crystal; symmetry; system; functional; remark; result; observed
Co; -; (110) thin film, thickness ≈ 8 Å, Ni substituted for the outermost Co; r²SCAN; -; work function 4.46 eV; -
γ-InSe; -; two-dimensional (2D) nanosheet, thickness of 2 layers; SevenNet-0+D3(BJ) (machine-learned potential); -; cleavage energy 0.29 J/m2; -
LaCuNCl; R3m, rhombohedral; -; PET-OMat-S (machine-learned potential); -; volume 23.3 Å³/atom; -
Zr2Ta3; R-3m; (0001) surface, 14.6 Å film; RPBE; doubtful: it includes the strain energy of another functional's geometry; surface energy 1.64 J/m2; -
ordered Cd0.5Zn0.5Se(11-20) surface; P3m1, trigonal; t_film = 6.3 Å; GGA-PBE; -; ionization potential 5.85 eV; -
Sc2InN3(010) surface; Immm, orthorhombic; t_film = 6.9 Å; HSE; -; calculated smallest direct gap 2.581 eV; -
CoBi2Se4; R-3m, rhombohedral; two-dimensional (2D) nanosheet, layer number N = 1; rev-vdW-DF2; -; formation energy -0.18 eV/atom; -
ordered Hf0.5Zr0.5N(110) surface; P4/mmm, tetragonal; t_film = 4.5 Å; GGA-PBEsol; -; density of states within about 0.2 eV of the Fermi level 0.488 states/eV per atom; -
TaNbP2O10; P4mm; neutral O vacancy (site 3 of 4), 28-atom cell; GGA-PBE; -; "calculated widest gap near the Fermi level 2.563 eV; calculated gap between filled and empty levels 0.000 eV"; -
CsCl-type FeCo; -; -; GGA-PBEsol; -; "lattice constant a 2.799 Å; density 8.691 g/cm³; mean distance to the nearest neighbour 2.424 Å; shortest distance between two atoms 2.424 Å"; a = 2.86 Å (wairauite), density 8.23 g/cm³ (wairauite, calculated from X-ray cell)
FeCoPd2(110) surface; Pmmm, orthorhombic; t_film = 6.6 Å; r²SCAN; -; work function 4.73 eV; -
C14 HfAl2(10-10) surface; -; t_film = 9.1 Å; r²SCAN+D3(BJ); -; work function 3.88 eV; -